Relaxed structures from a DFT study of the aqueous cleavage of the Ga-N bond of Ga(OH)2(H2O)-NHGa(OH)2(H2O) (a cluster model of GaN) by HF; 3 further explicit waters

They can include metastable forms and fragments. Learned potentials proposed many of the starting structures.

An intermediate (1 F, 2 Ga, 16 H, 1 N and 9 O atoms, singlet), relaxed in B3LYP-D4 in a continuum of water:
29
pbc="F F F"
O 0.256 -0.082 2.673
Ga -0.801 0.247 1.207
O -2.593 0.619 1.435
O -3.571 0.782 -1.103
N -0.726 -1.319 0.044
Ga 0.76 -1.495 -1.231
O 0.31 -0.5 -2.72
O 2.476 1.574 -0.141
O 2.273 -1.807 2.175
F 0.777 -3.277 -1.68
O 2.387 -1.046 -0.492
O -1.148 1.668 -2.079
O -0.075 1.756 0.254
H 0.44 0.708 3.203
H -2.749 1.424 1.953
H 3 1.756 0.654
H -3.814 -0.12 -1.363
H -0.727 -2.156 0.639
H 1.069 -0.312 -3.293
H -3.29 0.71 -0.153
H -1.603 -1.361 -0.486
H 3.049 -1.571 2.703
H -0.637 0.875 -2.397
H 2.437 -1.372 0.438
H 2.52 0.578 -0.272
H -2.043 1.325 -1.837
H 1.574 -1.147 2.425
H 0.936 1.731 0.132
H -0.487 1.81 -0.686
